ScRhAu2 (P4/mmm) (+3% uniaxial strain along [110]) was studied in HSE, where its theoretical E_g equals 0.00 eV. Within r2SCAN+D3(BJ), ordered Rb₀.₇₅K₀.₂₅H (Pm3̄m, cubic) is found to have a ΔE_f of -0.29 eV per atom. As₂BeIn₂P₂Sn (C2, monoclinic) (at 2 GPa) was studied in PET-OMat-S (machine-learned potential) (remark: without LO-TO splitting), where its maximum zone-center phonon frequency (no LO-TO splitting) equals 549 cm^-1. Within PET-OMat-S (machine-learned potential), ordered ZrS₁.₅Te₀.₅ (Pm, monoclinic) (remark: doubtful: it includes the strain energy of another functional's geometry) is found to have a ΔE_f of -1.38 eV per atom. Within r²SCAN, Hf2W3VC6 (P3m1) is found to have a N(E) within ~0.4 eV of E_F of 0.385 states/eV per atom. Within TM, Hg₃S₄Sn (P4̄3m, cubic) is found to have a theoretical min. direct gap of 1.008 eV. ScAg2Al3 (P6/mmm) (on the lattice of ScCu2Al3) was studied in r²SCAN, where its mean nearest-neighbour (NN) spacing equals 2.581 Å and its mean bond length between the Ag site and its 6 nearest neighbours equals 2.496 Å. Within GGA-PBEsol, As₂Ba₂Cd₂O (I4/mmm, tetragonal) is found to have a second-order elastic constant C33 of 75.18 GPa, a second-order elastic constant C44 of 14.78 GPa, a ν (Hill average) of 0.286, a polycrystalline longitudinal sound velocity of 3.515 km s⁻¹, an aggregate shear-wave velocity V_S of 1.923 km s⁻¹ and a Θ_D (elastic) of 218.4 K. Sc2InGaN4 (P3m1) (+1.6% uniaxial strain along [0001]) was studied in PBEsol on HSE06 bands + spin-orbit coupling, where its one-third of the trace of the electron mobility tensor at 300 K equals 510.5 cm2/V·s, its electron mobility along the stress direction at 300 K equals 291.4 cm2/V·s, its mean transverse electron mobility (⊥ to the loading axis, 300 K) equals 620.1 cm2/V·s, its isotropically averaged hole mobility (T = 300 K) equals 22.88 cm2/V·s, its μ_h along the stress axis at 300 K equals 0.040 cm2/V·s and its 300 K mobility of holes averaged over directions perpendicular to the stress equals 34.30 cm2/V·s. Within GGA-PBEsol, La2Ti2O7 (C2/m) (remark: doubtful) is found to have a hole eff. mass (directional harmonic avg.) of 1.553 m_0. LuAl (Pm-3m) was studied in vdW-DF-C09, where its theoretical E_g equals 0.00 eV. Within PET-OMat-S (machine-learned potential), As₄CsKMg₄Rb₂ (I4mm, tetragonal) is found to have a lowest zone-center optical phonon frequency (negative if imaginary) of 57.80 cm^-1.